DFT results

r²SCAN predicts that the complex formed by a H interstitial defect and an O monovacancy in hexagonal La2O3 (charge +1, on the O site with 6 La at 2.73 Å, atom: O with 4 La at 2.31 to 2.45 Å, 5.1 Å from the defect) (remark: the H fills the vacancy) has an O Bader charge q (ground state) of -1.36 e and a change in O Bader charge relative to the perfect crystal of 0.00 e.